Calculated properties

- LaTiSbO6 (P312, trigonal), temperature: 300: Boltzmann equation in r²SCAN+U mean lattice thermal conductivity at 300 K by the Boltzmann equation in r2SCAN+U 5.15 W/(m K), lattice thermal conductivity in its worst direction at 300 K by the Boltzmann equation in r2SCAN+U 4.48 W/(m K), ratio of the best direction's lattice thermal conductivity to the worst's at 300 K by the Boltzmann equation in r2SCAN+U 1.22, mean width of the phonons, as a share of their frequency, at 300 K by the Boltzmann equation in r2SCAN+U 1.90 %, share of the lattice thermal conductivity that is tunnelling between modes at 300 K by the Boltzmann equation in r2SCAN+U 4.60 %
- copper titanate (CuTiO3) (Cc, monoclinic): r²SCAN+U shear modulus 62 GPa, Young's modulus 164 GPa
- NdZn2Ge2 (I4/mmm): r²SCAN volume 19.2 Å³/atom
- K2Cu3Se3 (Cmc2_1, orthorhombic): r²SCAN+rVV10 density 3.94 g/cm³, energy above competing phases 95 meV/atom, cohesive energy 3.42 eV/atom, states at Fermi level 0.23 per eV per atom